* Si [Fd-3m], periodically ordered alloy containing 1 Ge_Si per 32 Si lattice sites, electrically neutral I-43m cell of Si31Ge, shear loading along [11-2] on (111), fully relaxed apart from the imposed shear: r2SCAN meta-GGA interatomic distance of the most elongated Si-Ge neighbor pair at 34.1% applied shear strain 2.472 angstrom, interatomic distance of the most elongated Si-Ge neighbor pair at 35% applied shear strain 2.475 angstrom, interatomic distance of the most elongated Si-Ge neighbor pair at 38.5% applied shear strain 2.489 angstrom, interatomic distance of the most elongated Si-Ge neighbor pair at 42% applied shear strain 2.513 angstrom